Simulation summary

PBE0-D3(BJ) run on gaseous [Ga(NCO)3]2 finished: dipole moment = 0.84 D, HOMO energy = -9.05 eV, calculated HOMO-LUMO gap = 6.76 eV, zero-point energy = 218.5 kJ/mol, standard entropy at 298 K = 688 J/(mol K), harmonic wavenumber of the strongest infrared band = 2346 cm-1
ωB97M-V without VV10//ωB97X-D3(BJ) run on gaseous HfCl3(NC4H8), name: trichloro(pyrrolidino)hafnium finished: dipole moment = 3.58 D